Q: What does OFR2 give for tetragonal Cu2Zr2GeSiAs2 in P-4m2, #115?
A: The density of states within about 0.2 eV of the Fermi level is 0.169 states/eV per atom.

Task: estimate the HISS result for cubic W2MoTa in Fm-3m, #225 (remark: doubtful).
Answer: density of states within about 0.2 eV of the Fermi level 0.288 states/eV per atom

Task: estimate the GGA-PBEsol result for cubic SnAg2H6 in Fm-3m, #225.
Answer: density of states within about 0.2 eV of the Fermi level 0.190 states/eV per atom

Task: estimate the SOGGA result for tetragonal Al3PtPd2 in P4/mmm, #123.
Answer: density of states within about 0.2 eV of the Fermi level 0.324 states/eV per atom

Task: estimate the HSE result for Ti4CuAl5 in P-6m2.
Answer: density of states within about 0.2 eV of the Fermi level 0.692 states/eV per atom

Q: What does WC give for orthorhombic PtB2 in Pmmn, #59?
A: The density of states within about 0.2 eV of the Fermi level is 0.317 states/eV per atom.

Q: What does OFR2 give for YRhAgZn in F-43m?
A: The density of states within about 0.2 eV of the Fermi level is 0.574 states/eV per atom and the mean Fermi velocity is 5.500 10⁵ m/s.

Task: estimate the r²SCAN result for orthorhombic Pt2YLa in Amm2, #38.
Answer: density of states within about 0.2 eV of the Fermi level 0.651 states/eV per atom, mean Fermi velocity 4.904 10⁵ m/s, Drude plasma energy (mean over directions) 4.564 eV and resistivity times mean free path, ρλ (mean over directions) 13.61 10⁻¹⁶ Ω m²

Q: What does r²SCAN give for tetragonal SnPbIn2Rb2 in P4mm, #99 (remark: doubtful)?
A: The density of states within about 0.2 eV of the Fermi level is 0.183 states/eV per atom.

Task: estimate the HSE result for trigonal IrLaCa in P3m1, #156.
Answer: density of states within about 0.2 eV of the Fermi level 0.373 states/eV per atom, mean Fermi velocity 3.526 10⁵ m/s, shear modulus (Hill average) 10.98 GPa, Young's modulus (Hill average) 29.09 GPa, elastic constant C11 62.07 GPa and elastic constant C12 22.00 GPa

Task: estimate the optB86b-vdW result for trigonal NbTiSe4 in P-3m1, #164.
Answer: density of states within about 0.2 eV of the Fermi level 0.525 states/eV per atom

Q: What does HSE give for orthorhombic Co5As in Cmmm, #65 (remark: doubtful: the cell isn't fully relaxed)?
A: The density of states within about 0.2 eV of the Fermi level is 0.377 states/eV per atom, the spin polarisation near the Fermi level is -47.09 % and the largest spin moment on one atom is 2.133 μB.

Q: What does HSE give for tetragonal CuMoHf in P4/nmm, #129?
A: The density of states within about 0.2 eV of the Fermi level is 0.349 states/eV per atom, the shear modulus (Hill average) is 82.84 GPa, the Young's modulus (Hill average) is 213.7 GPa, the elastic constant C11 is 295.3 GPa, the elastic constant C12 is 117.3 GPa and the elastic constant C13 is 106.5 GPa.

Task: estimate the BEEF-vdW result for rhombohedral AlPtSr2 in R3m, #160 ([11-20] axis strained uniaxially by +2%).
Answer: density of states within about 0.2 eV of the Fermi level 0.847 states/eV per atom, mean Fermi velocity 4.073 10⁵ m/s and uniaxial stress, positive in tension 0.501 GPa

Task: estimate the DFT-LDA result for rhombohedral NbYP2 in R-3m, #166.
Answer: density of states within about 0.2 eV of the Fermi level 0.365 states/eV per atom and mean Fermi velocity 4.543 10⁵ m/s

Q: What does LDA+SOC give for PtPdAgMg in Pmmm?
A: The density of states within about 0.2 eV of the Fermi level is 0.428 states/eV per atom and the mean Fermi velocity is 6.057 10⁵ m/s.

Q: What does DFT-LDA give for CaPt2BP in I4mm (on the lattice of CaCo2BP)?
A: The density of states within about 0.2 eV of the Fermi level is 0.323 states/eV per atom.

Task: estimate the WC result for rhombohedral ZnSiAs2 in R3m, #160 ((11-20) in-plane biaxial strain of +2%).
Answer: density of states within about 0.2 eV of the Fermi level 0.154 states/eV per atom and mean Fermi velocity 4.339 10⁵ m/s

Task: estimate the TM result for orthorhombic W2NbZrN4 in Pmm2, #25.
Answer: density of states within about 0.2 eV of the Fermi level 0.286 states/eV per atom

Task: estimate the GGA-PBEsol result for tetragonal ordered Ta0.5Nb0.5Mo3 in P4/mmm, #123 (+2% (100) biaxial strain, out-of-plane dimension fixed).
Answer: density of states within about 0.2 eV of the Fermi level 0.495 states/eV per atom, energy relative to the unstrained cell 21.89 meV/atom and mean in-plane stress, positive in tension 10.65 GPa

Q: What does rev-vdW-DF2 give for trigonal SnPtTe3S in P3m1, #156?
A: The density of states within about 0.2 eV of the Fermi level is 0.480 states/eV per atom.

Task: estimate the mBEEF result for tetragonal CsF2 in I4/mmm, #139 ([110], [001] shear strain component = +3.6%).
Answer: density of states within about 0.2 eV of the Fermi level 0.626 states/eV per atom and mean Fermi velocity 3.718 10⁵ m/s

Task: estimate the GGA-PBEsol result for orthorhombic In4BSb5 in Imm2, #44 ((001) in-plane biaxial strain of +1%).
Answer: density of states within about 0.2 eV of the Fermi level 0.065 states/eV per atom, energy relative to the unstrained cell 1.257 meV/atom and mean in-plane stress, positive in tension 0.662 GPa

Task: estimate the DFT-LDA result for hexagonal NiRu5 in P-6m2, #187.
Answer: density of states within about 0.2 eV of the Fermi level 0.933 states/eV per atom

Task: estimate the AM05 result for trigonal Ni2LaAs2 in P-3m1, #164 (at the lattice parameters of SrNi2As2).
Answer: density of states within about 0.2 eV of the Fermi level 0.675 states/eV per atom

Task: estimate the HISS result for cubic GaRhRuTa in F-43m, #216.
Answer: density of states within about 0.2 eV of the Fermi level 0.749 states/eV per atom, mean Fermi velocity 2.945 10⁵ m/s, elastic constant C11 -34.96 GPa, elastic constant C12 417.9 GPa and elastic constant C44 121.3 GPa

Q: What does r²SCAN give for tetragonal GaAuBa4 in P4/mmm, #123 (remark: doubtful)?
A: The density of states within about 0.2 eV of the Fermi level is 1.034 states/eV per atom.

Task: estimate the HSE result for tetragonal Sc2O in I41/amd, #141.
Answer: density of states within about 0.2 eV of the Fermi level 0.297 states/eV per atom

Q: What does rVV10 give for hexagonal TiTe2 in P63mc, #186 (+4.5% (0001) biaxial strain, out-of-plane dimension fixed)?
A: The density of states within about 0.2 eV of the Fermi level is 0.609 states/eV per atom, the energy relative to the unstrained cell is 29.77 meV/atom and the mean in-plane stress, positive in tension is 3.421 GPa.

Q: What does LAK give for orthorhombic ZrSc2N3 in Immm, #71 ([010] axis strained uniaxially by -1%)?
A: The density of states within about 0.2 eV of the Fermi level is 0.184 states/eV per atom.

Task: estimate the TPSS result for Ti6O in P-31m.
Answer: density of states within about 0.2 eV of the Fermi level 0.733 states/eV per atom

Q: What does optB88-vdW give for cubic Cu4ZrLi in F-43m, #216 ([110], [001] shear strain component = +4.5%)?
A: The density of states within about 0.2 eV of the Fermi level is 0.591 states/eV per atom, the energy relative to the unstrained cell is 5.197 meV/atom and the shear stress is 2.563 GPa.